First-principles data

Formula; System; Method; Remark; (-1/-2) charge transition level above the VBM of amorphous In3GaZn2O8 [eV]; Ec − E(-1/-2), amorphous In3GaZn2O8 [eV]; (-1/-2) charge transition level above the VBM of amorphous HfO2 [eV]; Ec − E(-1/-2), amorphous HfO2 [eV]
oxygen interstitial close to the amorphous HfO2/amorphous In3GaZn2O8 interface; 1.0 Å into the amorphous HfO2 from interface 1, bonded to 1 In + 2 O at charge +2, bonded to 1 Hf + 1 In + 1 Zn at charge -2; HSE06; "one site in one model; a metastable level; this method missed its lab check"; 1.21; 1.05; 1.64; 3.92